1. BaSn3S4 [Pm]: r²SCAN+rVV10 shifted to the HSE06 gap index of refraction at 35° to the a-axis for a wavelength of 589 nm 3.55, refractive index (589 nm, 37° from c) 3.67, index of refraction for b-polarized light (589 nm) 4.30
2. Au2SnS3 [Cmc21]: r²SCAN+rVV10 shifted to the HSE06 gap a-axis refractive index at 589 nm 2.70, index of refraction for b-polarized light (589 nm) 2.93, index of refraction for c-polarized light (589 nm) 2.87